Calculated properties

rock-salt RbF (space group Fm-3m), (001)-oriented surface, 14.4 Å thick film / HSE06@PBE / ionization potential 7.46 eV
Sn4S5Se2Te (space group Cm), I at the Se position (I(Se)), 1 out of 4 / DFT (LDA) / substitution energy -0.51 eV
Mg2Zn3O5 (space group R3m), N at the O position (N(O)) (site 4 of 5), with 6.67% nitrogen / DFT (PBE) (remark: doubtful: the moment doesn't fit the electron count, so bands are partly filled on this k-mesh) / net spin moment of the cell 0.750 μB / largest spin moment on one atom 0.247 μB
HfZrSeS2O3, two-dimensional crystal / HSEsol (remark: doubtful) / ionization potential 5.96 eV
SbInSeTe2, neutral Te-on-Se antisite (Te(Se)) in a sheet, supercell size: 35 atoms / DFT (PBEsol) / height between the outermost atoms 6.895 Å / mean outward shift of the defect site's first shell of neighbours 0.094 Å / largest shift of a host atom 0.156 Å
GaAl2N2As (space group I-4m2), (100)-oriented surface, 6.8 Å thick film / DFT (PBEsol) / work function 3.61 eV
ScGe2SbTe5 (space group P3m1), neutral Ge-on-Te antisite (Ge(Te)) (next to 6 Ge), supercell size: 36 atoms / rev-vdW-DF2 / mean outward shift of the defect site's first shell of neighbours -0.242 Å / largest shift of a host atom 0.277 Å
fcc NiH, (001)-oriented surface, 7.4 Å thick film / DFT (PBE) / work function 4.84 eV
AgCuSn (space group I4/mmm), (001)-oriented surface, 19.9 Å thick film / DFT (r2SCAN) (remark: doubtful: it includes the strain energy of another functional's geometry) / surface energy 0.77 J/m²
Sn3GeSi2N8 (space group Pm), neutral Si-on-Sn antisite (Si(Sn)) (site 2 of 3), pure-element reservoirs, 28-atom supercell / DFT (PBEsol) / formation energy -2.71 eV
Sr3LaSi8 (space group R32), As at the Si position (As(Si)) (site 1 of 2), 1 out of 16 / DFT (PBE) / density of states within about 0.4 eV of the Fermi level 0.349 states/eV per atom
Al3GaN4 (space group Pm-3m) / CHGNet 0.3.0 (machine-learned potential) / energy of mixing from AlN and GaN in the Fm-3m structure 19.55 meV/atom
KNbO3 (space group Pm), neutral H interstitial (H(i)), pure-element reservoirs, 30-atom supercell / DFT (PBEsol) (remark: doubtful: a reported test of magnetic order or of stability may not show what is said of it) / formation energy 0.56 eV
BN, two-dimensional crystal / DFT (r2SCAN) / ionization potential 6.03 eV
As2Sb2SeTe5, sheet / HSE06@PBE (remark: doubtful) / electron affinity 4.13 eV
LiCrPBr (space group P3m1) / SevenNet-l3i5 (machine-learned potential) / volume 18.7 Å³ per atom
SrSO3 (space group P21/m), (010)-oriented surface, 13.1 Å thick film / DFT (r2SCAN) / surface energy 0.65 J/m²
HfRh3 (space group Pm-3m), (111) surface, 9.1 Å film / DFT (PBE) / mean distance to the nearest neighbour 2.706 Å / distance between the film's outermost nuclei 6.726 Å / shortest distance between two atoms 2.700 Å
bcc Fe (space group Im-3m), (111) surface, 9.8 Å film / DFT (PBEsol) / net magnetic moment 2.42 μB per atom
MgZn4O5 (space group I-4), neutral O self-interstitial (O(i)), pure-element reservoirs, 30-atom supercell / DFT (PBEsol) / formation energy 1.53 eV
ZrPtSi (space group Pnma), (001) surface, 3.8 Å film / DFT (r2SCAN) / work function 3.55 eV
WTaO4 (space group P-421m), (100)-oriented surface, 9.9 Å thick film / DFT (PBE) / work function 4.88 eV
hexagonal La2O3 (space group P-3m1), (11-20)-oriented surface, 7.8 Å thick film / HSE06@PBE / ionization potential 5.06 eV
SrGaSnH (space group P3m1), P at the Sn position (P(Sn)), 1 out of 9 / hybrid DFT (HSE06) (remark: doubtful) / net spin moment of the cell 1 μB